Simulation summary

BaCa2Ni4Si4Sr (space group #107) was studied in DFT (PBEsol), where its E_form equals -0.55 eV atom⁻¹.
CsNaZnS2 (space group I-4m2) was studied in HSE06 hybrid DFT, where its E_form equals -1.05 eV atom⁻¹.
Within MACE-MPA-0 (machine-learned potential), Zr4Ta4SiGe3 (space group Amm2) is found to have an E_form of -0.66 eV atom⁻¹.
Within RPA@r2SCAN, VNb2 (space group P-3m1) is found to have an E_form of 0.06 eV atom⁻¹.
AgGeP (space group #160) was studied in DFT (PBEsol), where its E_form equals 0.05 eV atom⁻¹.
Within r2SCAN meta-GGA, GeTa2 (space group #139) is found to have an E_form of -0.18 eV atom⁻¹.
Within DFT (PBEsol), NiRu2W (space group #139) is found to have an E_form of 0.02 eV atom⁻¹.
Within DFT-LDA, CoF6W (space group #148) (remark: doubtful: it includes the strain energy of another functional's geometry) is found to have an E_form of -2.31 eV atom⁻¹.
CoLa2RhSi6 (space group #38) was studied in r2SCAN+rVV10, where its E_form equals -0.77 eV atom⁻¹.
Ge2HfO8Si (space group #47) was studied in DFT (PBEsol), where its E_form equals -2.30 eV atom⁻¹.
Cd6S4SeTe (space group #8) was studied in r2SCAN meta-GGA, where its E_form equals -0.76 eV atom⁻¹.
Within TPSS, As2Bi3GaIn4 (space group #160) (remark: doubtful: it includes the strain energy of another functional's geometry) is found to have an E_form of 0.01 eV atom⁻¹.